According to DFT (LDA), Cs2AgLaCl6 (Fm-3m) has a calculated direct band gap of 3.476 eV.
According to DFT-HSE06, Li2CuTaS4 (Pc) has a calculated direct band gap of 2.759 eV.
At the HSE06+D3 level, Sn2H6Cl5SeTa (Cmc21) shows a calculated direct band gap of 3.466 eV.
According to DFT-r2SCAN, Cd3HgZn6S10 (Pm) has a calculated direct band gap of 1.551 eV.
According to DFT-r2SCAN, Rb2LiAuH6 (I4/mmm) (+1% uniaxial strain along [100]) has a calculated direct band gap of 3.009 eV.
At the DFT-HSE06 level, thorium(IV) selenide (ThSe2) (P4/nmm) (remark: doubtful) shows a calculated direct band gap of 0.786 eV.
According to GW (G0W0@r2SCAN), MgCdSeTe (R3m) (-1% biaxial strain in the (10-10) plane) has a calculated direct band gap of 2.166 eV.
According to evGW0@r2SCAN, La2STeH2 (P-3m1) (+3% uniaxial strain along [1-100]) has a calculated direct band gap of 3.082 eV.
At the rev-vdW-DF2 level, TlGaSSe (P63mc) (remark: doubtful: the gap is so narrow that the bands may be crossed or inverted) shows a calculated direct band gap of 0.057 eV.
According to DFT-HSE06, LaZrNbO6 (P-31c) has a calculated direct band gap of 5.471 eV, a VRH shear modulus G of 58.60 GPa, an E_Hill of 154.7 GPa, an elastic constant C11 of 281.1 GPa, an elastic constant C12 of 142.1 GPa and an elastic constant C13 of 93.21 GPa.
According to HSEsol, krypton (Kr) (Im-3m) has a calculated direct band gap of 8.616 eV. In the lab, Kr (solid, Fm-3m) shows a band gap of 11.61 eV.
At the DFT-PBEsol level, ZnYGaSe2Te2 (C2) shows a calculated direct band gap of 1.044 eV.
According to DFT-HSE06, Pb7SSe4Te2 (R-3m) (+1.6% uniaxial strain along [11-20]) has a calculated direct band gap of 0.922 eV.
At the WC level, CdPbSeTe (P4/nmm) (remark: doubtful: the gap is so narrow that the bands may be crossed or inverted) shows a calculated direct band gap of 1.058 eV.
At the DFT-HSE06 level, MgB2Se4 (I4/m) shows a calculated direct band gap of 2.469 eV and a hole conductivity effective mass (directional harmonic mean) of 0.526 m_e.
At the M06 level, Al2SSe2 (I41md) (at 4 GPa) shows a calculated direct band gap of 3.987 eV.